Simulation summary

(110)-oriented Au surface, film thickness 13.0 Å; r2SCAN+SOC; E_vac − EF: 4.97 eV; vs measured: work function 5.2 eV (fcc, single crystal, (110) face)